DFT results

[DFT-PBEsol] ordered CrTe₁.₂₅Se₀.₇₅ (R3): energy of mixing from CrSe2 and CrTe2 in the Pa-3 structure = 20.08 meV/atom, Poisson's ratio (Hill average) = 0.233, longitudinal speed of sound in a polycrystal = 4.385 km/s, transverse speed of sound in a polycrystal = 2.586 km/s, elastic Debye temperature = 309.7 K